Simulation summary

When wurtzite-stannite copper cadmium germanium sulfide (#31) (elements: Cd and Cu) is calculated with DFT (r2SCAN), the ΔE for the lowest-energy Cd↔Cu site swap is 0.37 eV.